DFT results

A V_B (q = 0) center (site 4 of 6) in Na3B20 (space group Cmmm) (46-atom cell, B-rich) was studied in r²SCAN+D3(BJ)-ATM, where its defect formation energy equals 3.6 eV. A neutral Hf vacancy (site 1 of 2) in Hf3Ta2NbC6 (space group P-1) (24-atom cell, from the pure elements) was studied in r²SCAN+rVV10, where its defect formation energy equals 6.9 eV. Within r2SCAN, a Zn_Ca (q = 0) center in Ca2Cu4ZnGe3 (space group P-4m2) (30-atom cell, from the pure elements) (remark: doubtful: it includes the strain energy of another functional's geometry) is found to have a defect formation energy of 3.1 eV. Within PET-OMat-S (machine-learned potential), a Ca_Mg (q = 0) center in CaMgIn (space group P31m) (27-atom cell, from the pure elements) is found to have a defect formation energy of 0.2 eV. Within LAK, a Co_Zr (q = 0) center in ZrCo5 (space group F-43m) (24-atom cell, Co-rich) (remark: doubtful: it includes the strain energy of another functional's geometry) is found to have a defect formation energy of 0.5 eV. Within PET-MAD-S 1.6 (machine-learned potential), an Au_Rh (q = 0) center in Mg4RhPd2Au (space group R-3m) (32-atom cell, from the pure elements) is found to have a defect formation energy of -0.2 eV. Within N12, a V_Cu (q = 0) center in MgCu2GeSe4 (space group I-42m) (32-atom cell, from the pure elements) is found to have a defect formation energy of 0.5 eV. Within r2SCAN, a Fe_Al (q = 0) center (site 2 of 2) in TiMnFe2Ir2Al2 (space group P-4m2) (32-atom cell, from the pure elements) (remark: doubtful) is found to have a defect formation energy of 1.0 eV.